{"formula": "AuAg3", "sg": "R-3m", "case": "(11-20)-oriented surface, d_slab = 7.2 Å", "xc": "DFT (PBEsol)", "work function [eV]": 4.49}
{"formula": "Ge2PbC3", "case": "sheet, under +1.2% of biaxial strain in its plane", "xc": "optB88-vdW", "remark": "doubtful", "work function [eV]": 4.41}